When the (110) face of FrCdI$_{3}$ (space group C2/m) (17.4 Å thick layer) is calculated with DFT-PBEsol, the surface energy is 0.1 J/m². When the (110) face of Cu$_{2}$HgGeS$_{2}$Te$_{2}$ (space group Fmm2) (8.7 Å thick layer) is calculated with DFT-r2SCAN (remark: doubtful: the cells may differ in a second way, such as a distortion that only some of them made, so their differences needn't come from the stated change), the surface energy is 0.4 J/m². We ran PET-MAD-S 1.6 (machine-learned potential) on the (10$\bar{1}$0) face of TiNbSi (space group P$\bar{6}$2m) (5.9 Å thick layer) and found that its surface energy is 2.7 J/m². When the (001) face of barite-type potassium fluoborate (10.5 Å thick layer) is calculated with DFT-PBEsol, the surface energy is 0.1 J/m². We ran PET-MAD-S 1.6 (machine-learned potential) on the (11$\bar{2}$0) face of ordered InP$_{0.8}$As$_{0.2}$ (space group R$\bar{3}$m) (7.7 Å thick layer) and found that its surface energy is 0.7 J/m². When the (11$\bar{2}$0) face of SrGaSi (space group P$\bar{6}$m2) (22.9 Å thick layer) is calculated with DFT-PBEsol, the surface energy is 0.9 J/m². When the (0001) face of Pt$_{3}$Al$_{2}$ (space group P6$_{3}$/mmc) (6.5 Å thick layer) is calculated with HSE12 (remark: doubtful: it includes the strain energy of another functional's geometry), the surface energy is 1.1 J/m². We ran DFT-HSE06 on the (100) surface of Hf2AgZn2 (space group P4/mbm) (10.0 Å film) (remark: doubtful: it includes the strain energy of another functional's geometry) and found that its surface energy is 2.0 J/m². We ran r²SCAN+D3(BJ) on the (110) surface of Sr2Ta2O7 (space group C2/m) (5.6 Å film) and found that its surface energy is 0.8 J/m². When the (010) face of Hf$_{2}$N$_{2}$O (space group P2$_{1}$/m) (5.1 Å thick layer) is calculated with DFT-r2SCAN, the surface energy is 2.2 J/m². We ran DFT-PBEsol on the (110) face of FeCoNi$_{4}$ (space group Pmm2) (6.0 Å thick layer) and found that its surface energy is 2.4 J/m². When the (10$\bar{1}$1) face of Li$_{2}$CaAg$_{2}$As$_{2}$ (space group R$\bar{3}$m) (11.2 Å thick layer) is calculated with DFT-r2SCAN, the surface energy is 0.9 J/m².